Simulation summary

When Sr2Pd2Ag (space group C2/c) is calculated with MACE-MPA-0 (machine-learned potential), the V/N is 25.3 Å^3/atom. We ran r²SCAN on MnFeCo4Ga2 (space group R3m) (ε_biax = +2.4% in the (11-20) plane) and found that its total magnetic moment per atom is 1.27 μB/atom. We ran SevenNet-l3i5 (machine-learned potential) on ZrRuFeSn (space group P42/mmc) and found that its relative energy E_rel (reference: F-43m ordering) is 9.614 meV atom⁻¹. When double perovskite Sr2AlTaO6 is calculated with PBEsol (remark: doubtful: two programs disagree under PBEsol), the extinction coefficient k at 193 nm is 0.613. When LiRhS2 (space group R-3m) is calculated with r²SCAN, the enthalpy of formation is -0.94 eV per atom. We ran PBEsol on ScFeC2 (space group Amm2) (ε_biax = +1.6% in the (001) plane) and found that its V/N is 10.5 Å^3/atom. When Cr3Ge (space group Pm-3n) (-1% uniaxial strain along [111]) is calculated with r²SCAN, the V/N is 11.6 Å^3/atom. When C13H17F2N5O2Pt (space group P-1) is calculated with HSE06+D3(BJ), the enthalpy of formation is -0.27 eV per atom.